Computed values

crystal, space group, theory, S–neighbour distance averaged over the 22 closest atoms [Å]
Bi4O4TeS, "Cmmm, orthorhombic", HSE06, 3.647